DFT results

NbSnV$_2$ (P4/mmm, #123) / r2SCAN (remark: The state that began with all its spins parallel has moments of quite other sizes, and lies 58 meV per spin above this order in r2SCAN, which is far more than in the model. So its spins don't follow the model, and none of these values can be relied on) / θ$_{CW}$: 606 K
Ir$_2$Mg$_2$Zn$_3$ (C2/m, #12) / r2SCAN / magnitude of C$_Q$(Ir): 91.9 MHz / highest-frequency Ir NQR line: 51.5 MHz
AuF$_6$Ir (P$\bar{1}$, #2), Ir-193 Moessbauer spectrometry / r2SCAN / electric quadrupole splitting at the iridium nucleus: -4.66 mm/s / V$_{zz}$(Ir): -27.3 ×10²¹ V/m² / EFG asymmetry parameter η at the Ir site: 0.82
ZrFeZn (Imma) / r2SCAN + SOC / MAE/V: 0.20 MJ/m³ / magnetocrystalline anisotropy energy: 0.060 meV per magnetic atom / μ₀H_a: 1.5 T / magnetic hardness parameter: 1.47 / theoretical maximum energy product: 24 kJ/m³
chalcopyrite CuInS$_2$, antisite indium on the sulfur sublattice / HSE06 / (+/0) charge transition level above the VBM: 0.92 eV / donor ionization energy (+/0): 0.28 eV
Lu3Si5 on GaN(000-1) / r2SCAN / interface energy per unit area: 0.21 J/m^2
Ba$_2$In$_6$PtRh (Immm, #71) / r2SCAN / V$_{zz}$(Pt): 1.63 ×10²¹ V/m² / EFG asymmetry parameter η at the Pt site: 0.56
CuO$_8$W$_2$Zn (P1, #1) / r2SCAN / 1D u$_{rms}$(Cu) at 298 K: 0.079 Å / 1D u$_{rms}$(Zn) at 298 K: 0.085 Å / 1D u$_{rms}$(W) at 298 K: 0.061 Å / 1D u$_{rms}$(O) at 298 K: 0.080 Å